We ran r²SCAN on crystalline Si3Ge (P-4m2) with 3.8×10²⁰ cm⁻³ of Sb impurities at 1.04% Si-site occupancy (ordered alloy, periodic array of neutral dopants, site beside 2 Si and 2 Ge, at the undoped r2SCAN lattice, site symmetry mm2) (remark: not checked against measurements; another form is close in energy, and other methods may prefer it) and found that its mean nearest-neighbor distance of Sb is 2.583 Å, its shortest nearest-neighbor distance of Sb is 2.562 Å, its longest nearest-neighbor distance of Sb is 2.604 Å, its displacement of Sb from the lattice site is 0.01 Å and its mean nearest-neighbor distance of the replaced atom in the undoped host is 2.379 Å.